DFT results

amorphous HfO2 with 6.7 OH/nm², reaction O-[C3H9Si]* + Hf(NMe2)4 → O-Hf(NMe2)3* + [C3H9Si]NMe2 (Hf(NMe2)4 = tetrakis(dimethylamido)hafnium) at a full inhibitor layer of chlorotrimethylsilane (bound by SiMe3Cl + H* → SiC3H9* + HCl; 2.5 per nm²), less one molecule per cell,, at a gas pressure of 10 Pa, in a 1.19 nm² simulation cell by transition-state theory on ωB97M-V//r²SCAN+rVV10 (remark: not checked against measurements; from a constrained structure, not a true saddle; one patch of a glass that a learned potential made; other bonds change too; with estimated vibrations) => log10 of the net rate per site in s⁻¹, ignoring competing reactions (150 °C) -5.5, log10 of the net rate per site in s⁻¹, ignoring competing reactions (250 °C) -6.0, log10 of the net rate per site in s⁻¹, ignoring competing reactions (350 °C) -6.2
gas-phase dissociative ionization e⁻ + Ir(Me-amd)(C2H4) → Ir(Me-amd) + C2H4⁺ + 2 e⁻, Me-amd: N,N'-dimethylacetamidinato by ωB97M-V//ωB97X-D3(BJ) (remark: not checked against measurements) => thermochemical threshold energy at 0 K 12.80 eV
AbA BcB-stacked Janus bilayer MoSSe (S-Mo-Se/Se-Mo-S), stacking listed bottom to top, anions in uppercase, under an out-of-plane electric field D/ε0, positive pointing up, fixed atomic positions, step = top minus bottom vacuum potential, excluding the drop of the applied field itself by HSE06 on r²SCAN+rVV10 geometries (remark: not checked against measurements) => electrostatic potential step at -2 V/nm -2150.6 mV, electrostatic potential step at 0 V/nm -34.8 mV, electrostatic potential step at 2 V/nm 2080.8 mV
cubic NbIr3 [No. 221], r2SCAN-optimized geometry by r²SCAN + SOC => mean Fermi velocity 7.46 ×10⁵ m/s
CHCCHO* → CHCCO* + H* on Cu(111) by optB88-vdW//rev-vdW-DF2 (remark: the same calculation in rev-vdW-DF2 missed its lab check) => activation barrier from the adsorbed reactant 1.20 eV, energy of the transition state relative to the gas-phase reactant -0.47 eV
amorphous In-Ga-Zn oxide (In:Ga:Zn = 1:2:1), In atom (bonded to 6 O; 3.85 Å from the defect) at an O vacancy (charge 0; the missing O was bonded to 1 In, 2 Ga and 1 Zn; nearest metals In at 1.4 Å, Ga at 1.8 Å, Zn at 2.5 Å, Ga at 2.5 Å and Ga at 3.5 Å) by r2SCAN meta-GGA (remark: such values missed their lab check, which had only other elements; a learned potential made the glass) => quadrupole coupling C_Q of ¹¹⁵In 79 MHz, field-gradient asymmetry η 0.43
Cl_Se defect in a free-standing 1T-ZrSe2 monolayer by r²SCAN+rVV10 (remark: depends on the cell's size; not checked against measurements) => formation energy when neutral (from Cl2 gas and solid Se) -0.85 eV
gaseous FeF(CO), name: carbonylfluoroiron by ωB97M-V without VV10//ωB97X-D3(BJ) => dipole moment 2.83 D
the gas-phase dissociative electron attachment e⁻ + TaCl5(NHMe2) → TaCl5⁻ + HNMe2 by B2GP-PLYP-D3(BJ)//ωB97X-D3(BJ) (remark: not checked against measurements) => thermochemical threshold energy at 0 K -1.03 eV
wz-ZnO with a cation-site Cd concentration of 41.7%, cell and ions relaxed to zero stress, single Zn28Cd20O48 SQS cell by r2SCAN meta-GGA (remark: not checked against measurements; the gap is narrow, which makes responses unsure) => longitudinal sound speed along c at open circuit 5.47 km/s
perovskite-structured BaTiO3 with 1 vacancy on the Ti sublattice and 2 on the O sublattice per 8 f.u., most stable configuration found, fully relaxed, monoclinic Cm, pseudocubic a ≤ b ≤ c by DFT (PBEsol) (remark: not checked against measurements) => lattice constant a 3.969 Å, lattice constant b 3.969 Å, lattice constant c 4.047 Å, volume per formula unit 63.75 Å³, mean bond angle at the anions that join octahedra 172.0 degrees, largest deviation of a cell angle from 90° 0.3 degrees
interstitial oxygen in amorphous indium gallium zinc oxide (In:Ga:Zn = 2:3:1), site giving a peroxo group in the 0 state, bound through one O to two In at 2.10 and 2.13 Å and through the other to Ga at 1.91 Å and In at 2.33 Å by DD-PBE0 (remark: a learned potential made the glass; not checked against measurements, and a related check on crystals missed; a single hole may be bound too weakly; one site in one model; a lower form of another sort isn't counted) => effective correlation energy U -1.00 eV
InGaZnO4 quenched into the amorphous state at 3 K ps⁻¹, O vacancy (charge +1; the missing O was bonded to 1 In, 1 Ga and 2 Zn; nearest metals Ga at 1.8 Å, Zn at 2.1 Å, Zn at 2.5 Å, In at 2.6 Å and Ga at 3.5 Å) by HSE06 on r²SCAN geometries (remark: not checked against measurements; a learned potential made the glass; it may ionize in a larger cell; this form is never the stable one in HSE06) => standard deviation of the whole ESR pattern from In, Ga and H hyperfine splittings 58.8 mT, standard deviation of the whole ESR pattern from In, Ga and H hyperfine splittings (without the nucleus that adds most) 14.9 mT, participation ratio of the spin (as a share of a cell of about 170 atoms) 0.044
HCl on the bare TiN(100) surface, coverage 0.86 per nm², reacted: split into Cl (on Ti) and H (on Ti), 1 Cl-H bond opened by r²SCAN+rVV10 => nonlocal dispersion term of the adsorption energy -0.14 eV
Si2H6(ads) → 2 SiH3(ads) on Rh(111) with 6.0 preadsorbed Cl atoms per nm², cell cross-section 1.01 nm^2 by rev-vdW-DF2 (remark: not checked against measurements; it may split as it lands; a bond is so stretched that an adsorbate may be little more than its pieces; an adsorbed state may be short-lived) => reaction energy (each species adsorbed separately) -3.26 eV
N3≡Ga• dangling bond near the SiO2/Al0.25Ga0.75N polar-face interfaces, 0.6 Å into the Al0.25Ga0.75N from interface 1, the metal face, (0001), of Al0.25Ga0.75N against SiO2, total charge 0, reaction: Ga• + HF → Ga-F + H by HSE06 hybrid DFT (remark: one path at one site in one model; the released atom ends up bonded, not free; an end point may not be fully relaxed; not checked against measurements) => reaction energy from separated reactants to separated products -0.21 eV
the reaction Al(acac)I* → AlI* + acac* on Al/Ni-terminated NiAl(110), acac: acetylacetonate by harmonic transition-state theory on RPBE//rev-vdW-DF2 => log10 of the forward rate constant in s⁻¹ (200 °C) -0.8, log10 of the forward rate constant in s⁻¹ (300 °C) 1.4, log10 of the forward rate constant in s⁻¹ (400 °C) 3.0, log10 of the backward rate constant in s⁻¹ (300 °C, per site at unit coverages) 9.2
Cl-terminated Si(001)-(2×1) except at the reaction site, reaction PH2C(CH3)3(g) → PHC(CH3)3* + H* (dissociative adsorption) at the two atoms of one dimer (bare Si and bare Si), periodic surface cell, 2.36 nm² by HSE06-D3(BJ)//r²SCAN+rVV10 (remark: not checked against measurements) => adsorption energy before reaction (negative if bound) -2.27 eV, reaction energy (from the separated reactants to the product) -2.45 eV
aqueous equilibrium [Cd(OH)3(H2O)2]⁻ ⇌ [Cd(OH)4]²⁻ + H2O + H⁺ by r²SCAN-D4/SMD//B3LYP-D4 with 12 explicit outer waters (remark: the same calculation in ωB97M-V/SMD missed its lab check; the method's mean absolute error on like measurements is 2.6 log units) => pKa at 25 °C 12.5
short-circuited Zr/wz-AlN/Zr heterostructure with all layers (0001)-oriented, 8 cation planes thick, hcp Zr strained to fit the film, single domain by TASK on r²SCAN+rVV10 geometries (remark: the same calculation in r2SCAN+rVV10 missed its lab check; an electrode reconstructed; an interface reacted; includes any change in the interface's bonding) => change in the electron barrier on polarization switching (pointing away from the electrode minus toward it) -0.59 eV
gas-phase dissociation TaF5(py) → TaF4(py) + F, py: pyridine by PBE0-D3(BJ)//ωB97X-D3(BJ) (remark: not checked against measurements) => bond dissociation energy at 0 K 6.15 eV
the gas-phase dissociative electron attachment e⁻ + SiMe2(NEtMe) → SiMe2 + NEtMe⁻ by CCSD(T)//ωB97X-D3(BJ) (remark: not checked against measurements) => thermochemical threshold energy at 0 K 2.27 eV
wurtzite Al0.67Sc0.33N in which Be replaces 2.08% of the cations and O replaces 2.08% of the anions, σ = 0, Al31Sc16BeN47O SQS (one configuration), homogeneous P reversal, wurtzite → h-BN-like → inverted wurtzite by HSE06 on r²SCAN+rVV10 geometries => computed band gap (at the transition state) 2.86 eV
Co(CH2CHCH2)* + O* → Co* + CH2CHCH2O* on Co(0001) by rev-vdW-DF2 (remark: this method puts whole depositions too far uphill) => reaction energy (each species adsorbed separately) 0.61 eV
hydrolysis of the Si–O bond in the SiO2 cluster model Si(OH)2F-OSi(OH)3 by H2O in aqueous solution, pure water, 3 explicit water molecules added, via the associative pathway by PBE0-D3(BJ)/SMD//B3LYP-D4 (remark: this method missed its lab check) => Gibbs energy of the product complex relative to the separated reactants (25 °C) 10.4 kJ/mol
gallium nitride, V_N-mediated As_N diffusion, path: the lowest for long-range travel, charge +1 by r2SCAN meta-GGA (remark: a rival form or path lies close; not checked against measurements) => migration volume (positive if pressure raises the barrier) 4.2 Å³, slope of the migration barrier with tensile biaxial strain in the (001) plane -88 meV/%, slope of the migration barrier with tensile strain under uniaxial stress along [100] (minimum over orientations) -89 meV/%, slope of the migration barrier with tensile strain under uniaxial stress along [100] (maximum over orientations) 67 meV/%
a-Ga-Zn-O (cation ratio Ga:Zn = 1:2), Zn atom (bonded to 4 O; 3.96 Å from the defect) at interstitial H (charge -1; as a hydroxyl; nearest metals Zn at 2.5 Å, Zn at 2.7 Å, Zn at 2.8 Å, Ga at 2.9 Å and Ga at 3.0 Å) by LAK on r²SCAN geometries (remark: such values missed their lab check; a learned potential made the glass; it may ionize in a larger cell; metals trap two of the electrons, and in HSE06 such forms are almost never as stable as charge +1) => quadrupole coupling C_Q of ⁶⁷Zn 19.2 MHz
tetragonal (P42/nmc) HfO2 with V on 6.25% of the cation sites and N on 3.12% of the anion sites, stress-free, one quasi-random Hf30V2O62N2 cell by r²SCAN+rVV10 (remark: this method missed its lab check; the tetragonal cell is distorted, and is tetragonal only on average; functionals disagree widely) => mean static permittivity (at fixed strain) 146.5, lowest principal static permittivity (at fixed strain) 20.9, middle principal static permittivity (at fixed strain) 51.3, highest principal static permittivity (at fixed strain) 367.3
twin boundary in NiSi (MnP-type, twin plane (311)) by r²SCAN + Landauer transport (remark: this method missed its lab check on pure metals' clean boundaries) => specific resistance 1.91 fΩ m², mean electron reflection probability 54.7 %, Landauer conductance per area 0.2858 ×10¹⁵ S/m²
reaction Al(N(CH3)2)3* + TiCpCl3* → Al(N(CH3)2)3Cl* + TiCpCl2* on Al-terminated Al3Ti(110) by rev-vdW-DF2 (remark: this method missed its lab check) => activation barrier from the separately adsorbed reactants 0.92 eV
bare C54-TiSi2(001), reaction [C6H6N]* + Hf(NMe2)4 → NMe2* + [C6H6N]Hf(NMe2)3 (Hf(NMe2)4 = tetrakis(dimethylamido)hafnium) at a full inhibitor layer of aniline (bound by aniline → C6H6N* + H*; 4.5 per nm²), 1.57 nm² cell, gas at 10 Pa by transition-state theory on optB88-vdW//r²SCAN+rVV10 (remark: not checked against measurements; a surface atom is drawn up, over an unknown barrier; an inhibitor lifts off the surface, over an unknown barrier; from a constrained structure, not a true saddle; the slab has a lower form; with estimated vibrations) => log10 of the rate constant of the reaction from the adsorbed state in s⁻¹ (250 °C) -33.4
rhombohedral antimony telluride [No. 166], interstitial Ru by HSE06 hybrid DFT (remark: a lower state may be missing; a charge may not be stable; a further charge may be stable; this method missed its lab check) => highest stable charge 1 e, lowest stable charge -2 e